Q: What does WC give for V₂W₂Si₃Ge in Pm, #6 (remark: doubtful: it includes the strain energy of another functional's geometry)?
A: The formation energy per atom is -0.1 eV/atom.

Task: estimate the MACE-MPA-0 (machine-learned potential) result for Ge5Se6 in C2/m.
Answer: formation energy per atom -0.2 eV/atom

Q: What does r2SCAN+rVV10 give for Cd3Zn2S4Te in R3m (remark: doubtful: it includes the strain energy of another functional's geometry)?
A: The formation energy per atom is -0.8 eV/atom.

Q: What does AM05 give for Hg₂CdS₃ in Cmc2₁, #36?
A: The formation energy per atom is -0.5 eV/atom.

Task: estimate the DFT-PBEsol result for AlZn₂CaSi in Imm2, #44.
Answer: formation energy per atom -0.3 eV/atom

Q: What does DFT (LDA) give for ordered Hf₀.₅Zr₀.₅Pd₂ in F4̄3m, #216 (remark: doubtful: it includes the strain energy of another functional's geometry)?
A: The formation energy per atom is -0.5 eV/atom.

Q: What does r2SCAN+rVV10 give for CdGeTeO₆ in P312, #149?
A: The formation energy per atom is -1.5 eV/atom.

Q: What does rVV10 give for H₅NF₂ in Imm2, #44?
A: The formation energy per atom is -1.1 eV/atom.
Experimentally, H5NF2 (solid, Pmna) has a formation enthalpy of -191.9 kcal/mol (single crystal, 298 K).

Q: What does DFT (r2SCAN) give for ordered Ge₀.₅Si₀.₅O₂ in Cmmm, #65?
A: The formation energy per atom is -2.3 eV/atom.

Q: What does optB86b-vdW give for Sn₂AuSrSi in I4mm, #107?
A: The formation energy per atom is -0.4 eV/atom.

Q: What does BEEF-vdW give for HgCd₃S₂Te₂ in R3m, #160?
A: The formation energy per atom is -0.4 eV/atom.

Q: What does MS2 give for CaHOBr in P6₃mc, #186 (remark: doubtful: it includes the strain energy of another functional's geometry)?
A: The formation energy per atom is -2.1 eV/atom.

Task: estimate the DFT-PBEsol result for La2SbO2 in I4/mmm.
Answer: formation energy per atom -2.7 eV/atom

Task: estimate the r2SCAN+D3(BJ)-ATM result for BeRb₃KP₂ in R3m, #160.
Answer: formation energy per atom -0.5 eV/atom

Task: estimate the hybrid DFT (HSE06) result for Y4S5Te in C2/m.
Answer: formation energy per atom -2.1 eV/atom

Q: What does DFT (r2SCAN) give for K₃Cs₃TeS₂Se₃ in R3, #146?
A: The formation energy per atom is -1.1 eV/atom.

Q: What does SCAN give for Cu₂Nb in Immm, #71?
A: The formation energy per atom is 0.1 eV/atom.

Q: What does r2SCAN+rVV10 give for SnAlAgTe₂S₂ in C2, #5 (remark: doubtful: it includes the strain energy of another functional's geometry)?
A: The formation energy per atom is -0.5 eV/atom.

Q: What does SevenNet-0 (machine-learned potential) give for Bi₂Ba₂O₂TeS₂ in C2/m, #12?
A: The formation energy per atom is -1.4 eV/atom.

Q: What does DFT (r2SCAN) give for Be₄HgSSe₄ in R3m, #160?
A: The formation energy per atom is -0.8 eV/atom.

Task: estimate the hybrid DFT (HSE06) result for TaTi₅ in P1̄, #2.
Answer: formation energy per atom 0.1 eV/atom

Task: estimate the DFT-PBEsol result for Al₃Ni₅ in Cmmm, #65.
Answer: formation energy per atom -0.5 eV/atom

Task: estimate the DFT (LDA) result for ZnMoO4 in P2/c (remark: doubtful: it includes the strain energy of another functional's geometry).
Answer: formation energy per atom -2.2 eV/atom
As measured, ZnMoO4 (P-1) has a formation enthalpy of -1139.7 kJ/mol.

Q: What does AM05 give for Al₃AgTi₂ in Cmmm, #65 (remark: doubtful: it includes the strain energy of another functional's geometry)?
A: The formation energy per atom is -0.4 eV/atom.

Q: What does DFT (r2SCAN) give for Ba2NI in R-3m?
A: The formation energy per atom is -1.3 eV/atom.

Task: estimate the MS2 result for Zr4CO3 in Pm-3m.
Answer: formation energy per atom -2.2 eV/atom

Q: What does r2SCAN+SOC give for LiAcPb2Se4 in I4/mmm?
A: The formation energy per atom is -1.3 eV/atom.

Task: estimate the SG4 result for SnZn₂AuBa in I4mm, #107.
Answer: formation energy per atom -0.5 eV/atom

Q: What does optB88-vdW give for ordered YIn₀.₅Al₀.₅ in Amm2, #38 (remark: doubtful: it includes the strain energy of another functional's geometry)?
A: The formation energy per atom is -0.5 eV/atom.

Q: What does DFT (LDA) give for Sn₃BaTe₄ in Pm3̄m, #221?
A: The formation energy per atom is -0.6 eV/atom.

Q: What does rVV10 give for ReHfSe₂Te₂ in P6̄m2, #187?
A: The formation energy per atom is -0.2 eV/atom.

Q: What does rev-vdW-DF2 give for PdPtTe₃S in P3m1, #156?
A: The formation energy per atom is -0.3 eV/atom.